| Formula | Symmetry | Theory | X-ray linear dichroism (XLD) at the carbon K edge [Mb] | E_CBM − E_peak for the first C K-edge XANES peak (BSE) [eV] |
|---|---|---|---|---|
| CO2 | R-3m, #166 | BSE on r²SCAN | 26.30 | 7.7 |
| CAsOF7 | P-1, #2 | BSE on r²SCAN | 29.40 | 7.3 |